MnN in I4/mmm, oxygen-for-nitrogen substitution (ON), site fraction 1/16 / HISS (remark: doubtful: the result may have an error that comes from the set-up or the analysis) / total magnetization of the cell 0.300 μB
T-YNbO4, rhenium-for-niobium substitution (ReNb), site fraction 1/8 / r²SCAN / total magnetization of the cell 2 μB / largest local spin magnetic moment μ_spin 0.961 μB